Calculated properties

r2SCAN with HSE06 band edges predicts that interstitial Sc in Sc11Nb3O24 in P1 (remark: further charges may be stable) has a classical hole capture barrier (q = +2) of 2.98 eV. r2SCAN meta-GGA predicts that KNa3Zn2Ge2 in Pm, no. 6 has a ηQ(Zn) of 0.07. r2SCAN + spin-orbit coupling gives free carriers (electrons) in γ-indium(III) selenide a maximum power factor divided by relaxation time at 300 K of 1.6 ×10¹⁰ W/(m K² s) and a maximum power factor divided by relaxation time at 900 K of 12 ×10¹⁰ W/(m K² s). r2SCAN meta-GGA predicts that the Mössbauer signal from 193Ir nuclei in La2MgIr2 in C2/c, no. 15 has an Ir quadrupole splitting of -5.26 mm/s, a Vzz at the Ir nucleus of -32.4 ×10²¹ V/m² and a ηQ(Ir) of 0.57. r2SCAN+U predicts that LiVP2O7 (lithium vanadium pyrophosphate) in P2_1, no. 4 has an rms displacement u_rms of P along [100] at T = 298 K of 0.067 angstrom, an rms displacement u_rms of P along [010] at T = 298 K of 0.070 angstrom, a square root of the c-axis mean-square displacement (MSD) of P at 298 K of 0.068 angstrom, an rms displacement u_rms of O along [100] at T = 298 K of 0.093 angstrom, an rms displacement u_rms of O along [010] at T = 298 K of 0.088 angstrom and a square root of the c-axis mean-square displacement (MSD) of O at 298 K of 0.095 angstrom. r2SCAN + spin-orbit coupling gives Rb3VF6 in C2/m a magnetocrystalline anisotropy energy per unit volume of 0.0043 MJ/m³ and an E_MCA of 0.0050 meV per magnetic atom. r2SCAN+rVV10 shifted to the HSE06 gap predicts that RbAuBr3 in C2/m, no. 12 has an optical constant n at 589 nm of 1.81. r2SCAN + spin-orbit coupling gives RbKCrO3 in P-1, no. 2 a magnetocrystalline anisotropy energy per unit volume of 0.024 MJ/m³.